First-principles data

At the DFT-LDA level, Ca1 Sc2 Te3 (P-3m1) shows a DOS near EF (about ±0.2 eV) of 0.458 states/eV per atom.
At the r2SCAN meta-GGA level, C2 Nb1 W1 (Amm2) shows a DOS near EF (about ±0.2 eV) of 0.587 states/eV per atom.
At the r²SCAN-L level, Sn1 Zn1 Zr2 (I4/mmm) shows a DOS near EF (about ±0.2 eV) of 0.622 states/eV per atom and a mean carrier speed at the Fermi energy of 4.465 10⁵ m/s.
At the GFN1-xTB (tight binding) level, S3 Se3 W1 Zr2 (P3m1) (remark: doubtful: it relaxed to a cell whose proportions differ from the given one's by over 8%) shows a DOS near EF (about ±0.2 eV) of 0.311 states/eV per atom.